Calculated properties

ordered In0.25Ga0.75P0.75Sb0.25 (#156), biaxial ε_∥ = +1.6%, (11-20) plane
functional: PET-OMat-S (machine-learned potential)
volume per atom: 25.0 Å³/atom